Calculated properties

1. M′-SmTaO4: r2SCAN shortest Ta–O distance 1.87 angstrom, shortest Sm–O distance 2.35 angstrom
2. ScI3 [R-3]: r2SCAN+rVV10 shortest Sc–I distance 2.88 angstrom
3. Ga5 P3 Se3 [Pmm2, #25]: r2SCAN shortest Ga–Se distance 2.34 angstrom, shortest Ga–P distance 2.35 angstrom
4. KLaTe2 [R-3m]: r2SCAN+rVV10 shortest La–Te distance 3.24 angstrom, shortest K–Te distance 3.52 angstrom